First-principles data

Calculations on the band of the rock of CH3 bonded to Si (mixed with the bend of OH bonded to two Al; the highest in wavenumber of 3 such; 2 modes per cell) at the reacting site before the step O-SiMe3* + Al2Me6 → O-Al2Me5* + SiMe4 (earlier: SiMe3(NMe2) binds at O-H and loses NMe2 as HNMe2) on hydroxylated α-Al2O3(0001) slab bearing 15.3 bridging OH per square nanometer of surface (A_cell = 1.4 nm²) with PBEsol (remark: such values missed their lab check in r2SCAN+rVV10) yield an intensity-weighted centroid of the harmonic frequencies of 812 1/cm.
Calculations on V in solid solution in cubic zirconium mononitride (space group Fm-3m, No. 225) (chemical potentials bounded by the elemental phases or spontaneous vacancy formation, competing compounds not considered) with optB86b-vdW on r²SCAN geometries (remark: not checked against measurements) yield an equilibrium interstitial diffusion activation energy Q in the Zr-rich limit, measured from its lowest-energy site of 6.59 eV and an equilibrium interstitial diffusion activation energy Q in the N-rich limit, measured from its lowest-energy site of 9.40 eV.